Simulation summary

## amorphous Al2O3 with 7.2 OH per nm², reaction O-H* + MoO2Cl2 → O-MoO2Cl* + HCl at a full inhibitor layer of 1-octanethiol (bound by OctSH + OH* → C8H17S* + H2O; 4.5 per nm²), less one molecule per cell,, 1.11 nm² cell
r2SCAN+rVV10 results
remark: one patch of a glass that a learned potential made; the slab has a lower form
reacting H-Cl distance at the transition state: 1.92 Å
reacting Mo-O distance at the transition state (shorter of two): 2.06 Å
reacting Mo-O distance at the transition state (longer of two): 2.07 Å
reacting O-H distance at the transition state: 1.02 Å
reacting Mo-Cl distance at the transition state: 3.42 Å

## methylated amorphous SiO2 (a model of SiOCH), with 2.8 Si-CH3 and 1.4 OH per nm², reaction O-H* + MoCl5 → O-MoCl4* + HCl at a full inhibitor layer of bis(dimethylamino)dimethylsilane (bound by SiMe2(NMe2)2 + H* → SiC4H12N* + C2H7N; 0.7 per nm²), 1.45 nm² cell
r2SCAN+rVV10 results
remark: its electronic state is in doubt; one patch of a glass that a learned potential made; the slab may have a lower form
reacting H-Cl distance at the transition state: 1.42 Å
reacting Mo-O distance at the transition state: 2.04 Å
reacting O-H distance at the transition state: 1.40 Å
reacting Mo-Cl distance at the transition state: 2.66 Å